bixbyite In₂O₃(111) fluorinated to 3.4 bridge-bonded F atoms nm⁻², surface O atom (bonded to H and 3 In; donating an H bond to O; 0.9 Å below the adsorbate-free surface's top heavy atom) beside reacted acetylacetone (enol) (split into C5H7O2 (on In) and H (on O)), coverage 0.56 per nm²
functional: HSE06 ΔSCF on r²SCAN+rVV10 geometries
remark: its lab check passed, but had no case like this; other products may be lower
EB(O 1s) (adsorbate-free surface E_vac = 0, calibrated to one experimental line): 537.52 eV
ΔBE(O 1s) vs. the substrate peak: 2.15 eV

(2×1)-reconstructed Si(100) surface with each dimer capped by one NH₂ and one H and all NH₂ on the same side of the row, band of the scissor of NH2 bonded to Si (4 modes per cell), 1.2 nm² cell
functional: r²SCAN+rVV10
remark: not checked against measurements
IR intensity per cell from the dynamic dipole normal to the surface: 41 km/mol

clean rutile TiO₂(110), ordered monolayer of the alcohol C8H18O (R-OH → RO* + H*, R = octyl, H* on a surface anion)
functional: BEEF-vdW on rev-vdW-DF2 geometries
remark: this kind of calculation missed its lab check; sensitive to the slab's thickness; at one density or more, protons moved, so the layer isn't quite the equation's product
packing density with the lowest energy per molecule among 2.61, 3.49 and 5.23: 3.49 molecules/nm²

cyclo[CH2CH2CH2CH2CH2] adsorbed on Pt(111)
functional: detailed balance with unit sticking on optB88-vdW//rev-vdW-DF2
remark: the same calculation in rev-vdW-DF2 missed its lab check on binding energies
common logarithm of the desorption rate coefficient k_des in s⁻¹ at 200 °C: 8.4
common logarithm of the desorption rate coefficient k_des in s⁻¹ at 300 °C: 9.7
common logarithm of the desorption rate coefficient k_des in s⁻¹ at 400 °C: 10.6

m-HfO₂(1̄11) fluorinated to 18.3 F atoms/nm², one impact of a neutral 35 eV Ar atom, incident along the normal, aimed at a point 0.1 Å from the highest atom, which is F, on a line that passes 0.08 Å from F 1.8 Å above the top and 0.69 Å from Hf at the top, slab at 0 K, at the moment of the greatest force on the projectile
functional: RPBE on r²SCAN geometries
remark: not checked against measurements; one trajectory, not a mean
potential energy referenced to the undisturbed surface and a distant projectile: 16.96 eV

planar-constrained hexagonal h-AlN with 8.33% of the cations replaced by Mg and 8.33% by Hf, clamped to the wurtzite phase's (0001) plane at -1% biaxial strain, one quasi-random Al40Mg4Hf4N48 cell
functional: HSE06 on r²SCAN+rVV10 geometries
remark: not checked against measurements
VBM relative to the wurtzite film's VBM (anion-aligned): 1.26 eV
anion-aligned CBM shift from the wurtzite film: 0.37 eV

substitutional silicon on an zirconium site in a-Zr₄₁Si₁₁N₄₈, mean over sites
functional: RPBE on r²SCAN geometries
remark: not checked against measurements; a learned potential made the glass; some hops differ from the host atom's; sites were chosen for an easy hop of the host's atom
Eb(solute–V_Zr), neighbouring pair, positive for attraction: 0.18 eV
activation energy offset from zirconium self-diffusion by vacancy hopping (migration energy difference minus vacancy binding energy): -0.68 eV

amorphous Ga₂O₃, O atom (of a hydroxyl; neighbours Ga at 1.96 Å (which has 5 O), Ga at 2.05 Å (6 O), Ga at 2.14 Å (5 O); H at 0.992 Å; 0.99 Å from the defect) at interstitial H (charge +1; as a hydroxyl; nearest metals Ga at 2.4 Å, Ga at 2.4 Å, Ga at 2.5 Å, Ga at 2.5 Å and Ga at 2.6 Å), 1 eV broadening, energy scale calibrated to ZnO's measured peak
functional: r²SCAN with a full core hole
remark: not checked against measurements; a learned potential made the glass
O K-edge absorption cross section at the 1st of 3 peaks: 1.29 Mb
cross section at the 2nd of 3 maxima in the O K-edge NEXAFS: 1.10 Mb
oxygen K-edge X-ray absorption cross section at peak 3 of 3: 0.54 Mb

dissociation of adsorbed CH₂CH into CH₂C* and H* on Al-terminated NiAl(100)
functional: rev-vdW-DF2
remark: this method missed its lab check
transition-state energy relative to the adsorbed reactant: 1.43 eV

substitutional Cl at an inner S site in a freestanding TiS₃ monolayer
functional: rev-vdW-DF2
remark: depends on the cell's size; a carrier spreads over the cell; not checked against measurements
neutral formation energy from Cl₂ gas and α-S: -0.56 eV

clean GaAs(001)-β2(2×4), reaction CBr4(g) → CBr3* + Br* (dissociative adsorption) at the two atoms of one dimer (bare As and bare As), the dimer is a top one, 2.55 nm² cell
functional: rev-vdW-DF2//r²SCAN+rVV10
remark: not checked against measurements
E_rxn (product vs. separated reactants): -1.04 eV

aqueous cleavage of the Ti-N bond of Ti(OOH)(OH)2-NHTi(OH)3 (a cluster model of titanium nitride in peroxide) by HO2⁻ (keeping its O-O bond), 3 further explicit waters, etchant at 1 mol/L, a path on which the metal first binds the new group
functional: r²SCAN-D4/SMD//B3LYP-D4
remark: this method missed its lab check; the change with temperature is unreliable; the metal has fewer neighbors than in many solids, so may react far more easily than its film; the metal may hold too few waters; ωB97M-V's barriers on metals are below measured ones; forms with a further bridge, which can be much lower, were left out
log10 of the Eyring rate constant per bond (s⁻¹) at 80 °C and 1 M etchant: 7.4

zirconium orthosilicate [I4₁/amd], V_Zr, net spin 1 μB at charge -1 and 0 μB at charge -2
functional: HISS
remark: one charge is never the lowest (negative U)
mass-weighted atomic displacement between the relaxed -1 and -2 charge states: 2.22 amu^½ Å
largest atomic displacement between the -1 and -2 charge states: 0.19 Å

α-cristobalite SiO2(101) with 4.9 single silanols per nm², Al atom (bonded to 3 O, and to O of the surface) of intact adsorbed Al(OEt)3, coverage 0.61 per nm²
functional: r²SCAN ΔSCF on r²SCAN+rVV10 geometries
remark: not checked against measurements
core-level Al 2p3/2 binding-energy shift (relative to Al bonded to 3 O in gaseous Al(OEt)3): -0.40 eV
initial-state part of the Al 2p3/2 shift (relative to Al bonded to 3 O in gaseous Al(OEt)3): 0.25 eV
final-state (screening) part of the Al 2p3/2 shift (relative to Al bonded to 3 O in gaseous Al(OEt)3): -0.65 eV

(2×1) reconstruction of clean Ge(001), band of the scissor of BH2 bonded to two Ge (one mode per cell) at the reacting site after the step BH3(g) → BH2* + H* (at the two atoms of one dimer (bare Ge and bare Ge)), 2.6 nm² cell
functional: rev-vdW-DF2
remark: other bonds also changed, which the equation doesn't show; the product may have lower forms
harmonic normal-mode frequency: 1037 cm-1

a-InGaZnO (In:Ga:Zn = 4:1:1), H on metal at an O vacancy holding two H (charge 0)
functional: HSE06 on r²SCAN geometries
remark: such values missed their lab check, which had only other elements; a learned potential made the glass; some sites include a lasting rearrangement of the glass
²H quadrupole coupling e²qQ/h (C_Q), average magnitude over 14 sites: 0.053 MHz
²H nuclear quadrupole coupling constant C_Q (absolute value, minimum over 14 sites): 0.017 MHz
largest absolute ²H quadrupole coupling constant C_Q among 14 sites: 0.079 MHz
1σ dispersion in the magnitude of C_Q (e²qQ/h) for ²H over 14 sites: 0.019 MHz
²H quadrupole coupling constant magnitude C_Q averaged over the 7 sites where the ²H bonds to 2 In: 0.061 MHz
²H quadrupole coupling constant magnitude C_Q averaged over the 3 sites where the ²H bonds to 3 In: 0.029 MHz

the aqueous cleavage of the In-O bond of In(OH)2(H2O)-OIn(OH)2(H2O) (a cluster model of In2O3) by HF with H3O⁺, 3 further explicit waters, etchant at 1 mol/L, its parts already together, a path on which the metal first binds the new group
functional: ωB97M-V/SMD//B3LYP-D4
remark: this method missed its lab check; a structure keeps a stray imaginary mode; includes the metal's uptake of water; the metal may hold too few waters; forms with a further bridge, which can be much lower, were left out
Gibbs energy change at 25 °C from the separated reactants to the first intermediate (bond uncleaved, metal bearing a new group other than water): -153.9 kJ mol⁻¹

a-InGaZnO (In:Ga:Zn = 5:1:3), Zn atom (bonded to 4 O; 3.37 Å from the defect) at an O vacancy with one H 2.5 Å away (charge -1; as H on metal; the missing O was bonded to 3 In and 1 Zn; the metals nearest to the vacant site are In at 1.6 Å, In at 1.8 Å, Zn at 2.7 Å, In at 2.7 Å and In at 3.3 Å)
functional: DFT-r2SCAN
remark: such values missed their lab check; a learned potential made the glass; metals trap two of the electrons, and in HSE06 such forms are almost never as stable as charge +1
⁶⁷Zn NMR quadrupolar coupling parameter C_Q: -6.5 MHz
EFG asymmetry parameter η: 0.68

reaction Al(acac)(CH3)* → Al(CH3)* + acac* on Al/Cu-terminated η2-CuAl(001) (axes b < c < a), acac: acetylacetonate
functional: r²SCAN+rVV10//rev-vdW-DF2
remark: the same calculation in rev-vdW-DF2 missed its lab check
transition-state energy relative to the adsorbed reactant: 1.94 eV

HfZrO4 [Pc], W on Hf's site next to a vacancy of Hf, polar orthorhombic phase, Hf and Zr in alternate (001) planes, charge -3, spin 1/2, about C1 symmetry, nucleus: Zr with 7 O at 2.04 to 2.27 Å, 3.49 Å from the atom with the most spin
functional: r²SCAN on HSE06 geometries
remark: hardly checked against measurements for such a metal; the isotropic part lacks core polarization; in a test radical the isotropic part was over 25% off the all-electron value
⁹¹Zr dipolar hyperfine term T (A∥ = a_iso + 2T): 0.29 MHz

alpha-Al2O3 [R-3c], Co on Al's site, net spin 0 μB at charge 0 and 1 μB at charge -1, in a metastable form at charge -1
functional: DFT-HSE06
remark: a lower electronic state was found; such values missed their lab check
structural relaxation energy of the q = 0 state from the atomic positions of the q = -1 state: 1.44 eV
Huang–Rhys factor on the q = 0 potential energy surface, starting from the q = -1 structure: 19
energy of the effective phonon mode at charge 0, 1D configuration coordinate for the 0/-1 transition: 69 meV
structural relaxation energy of the q = -1 state from the atomic positions of the q = 0 state: 1.49 eV
Huang–Rhys factor on the q = -1 potential energy surface, starting from the q = 0 structure: 20
energy of the effective phonon mode at charge -1, 1D configuration coordinate for the 0/-1 transition: 66 meV

clean GaN(101̄0) slab, band of the antisymmetric deformation of CH3 bonded to Si (6 modes per cell) at the reacting site after the step SiMe3(NMe2) → SiMe3* + NMe2*, 1.0 nm² cell
functional: rev-vdW-DF2
remark: the product may have lower forms
intensity-weighted average harmonic wavenumber: 1409 cm-1

sinoite (disilicon dinitride oxide), Al_Si–N_O pair, in its lowest form at each charge
functional: DFT-HSE06
remark: the pair may not be bound; not checked against measurements
E_f(strained) − E_f(unstrained) for q = -2 at EF = E_VBM, hydrostatic ΔV/V0 = -1.5%: 156 meV
E_f(strained) − E_f(unstrained) for q = -2 at EF = E_VBM, hydrostatic ΔV/V0 = +1.5%: -149 meV
formation energy at -2% (001) biaxial strain relative to the unstrained crystal, charge state -2, Fermi level at the valence band maximum: 449 meV
formation energy at +2% (001) biaxial strain relative to the unstrained crystal, charge state -2, Fermi level at the valence band maximum: -414 meV
strain-induced shift in formation energy for charge state q = -2 with EF at the valence band maximum, uniaxial stress along [100], ε = -1%: 140 meV
strain-induced shift in formation energy for charge state q = -2 with EF at the valence band maximum, uniaxial stress along [100], ε = +1%: -149 meV

amorphous HfAl2O5, reaction Al-O + H2 → Al-H + H-O of one molecule with one Al-O bond, at one 1.66 Å bond picked for a low transition state, with the attacked Al bonded to 4 O, and the leaving O to 2 Al at an angle of 139° to the bond
functional: r²SCAN on r²SCAN+rVV10 geometries
remark: the same calculation in r2SCAN+rVV10 missed its lab check on reaction energies; a learned potential made the glass; other bonds change too; the search is unsure in glasses with a metal; the attacked bond doesn't fully break
reaction energy relative to the gas-phase molecule and the pristine glass (negative = exothermic): 1.14 eV